Calculated properties

gaseous AsCl2(OiPr), name: dichloro(isopropoxy)arsine / ωB97M-V//ωB97X-D3(BJ) / Cl 3p character of the vertically ionized orbital: 51 % / As 4p character of the vertically ionized orbital: 23 % / As 4s character of the vertically ionized orbital: 15 % / O 2p character of the vertically ionized orbital: 4 % / r_rms of the orbital vacated on vertical ionisation: 2.0 Å